Simulation summary

Compound & Case & Theory & Remark & O 1s core-level binding energy (CLBE, from the surface's pre-adsorption vacuum level, aligned to one measured peak) [eV] & O 1s core-level shift with respect to the substrate line [eV] \\
\hline
low-cristobalite SiO$_2$ (101) facet terminated by single silanols at 4.9/nm² & surface O atom (bonded to Si, and to Mo of the adsorbate; 0.5 Å below the adsorbate-free surface's top heavy atom) beside the adsorbed product of the step O-Mo(NtBu)2(NMe2)* + NH3 → O-Mo(NtBu)2(NH2)* + HNMe2 (earlier: Mo(NtBu)2(NMe2)2 binds at O-H and loses NMe2 as HNMe2), adsorbed at a surface density of 0.61 × 10¹⁴ per cm² & PBEsol ΔSCF on r2SCAN+rVV10 geometries & its lab check passed, but had no case like this; the product may have lower forms & 536.78 & -1.17 \\